First-principles data

Formula & Space group & Theory & Result \\
\hline
La6As2P3S & C2/m & r2SCAN+rVV10 & rigidity modulus 47.0 GPa; Young's modulus 117 GPa; Poisson ratio 0.25; ρ 5.51 g/cm³; K 77.7 GPa; Ranganathan–Ostoja-Starzewski anisotropy index 0.84 \\
In3PaF8 & Pm-3m & hybrid DFT (HSE06) & calculated smallest valence-to-conduction band separation at the same k-point 3.06 eV; calculated E_gap with SO coupling 2.86 eV; calculated min. direct gap (incl. SOC) 2.99 eV \\
NiCoTe6 & R-3 & DFT (r2SCAN) & calculated band-gap energy 0.00 eV \\
FePt2Sn4 & R-3m & DFT (r2SCAN) & N(EF) including spin-orbit coupling 0.41 per eV per atom \\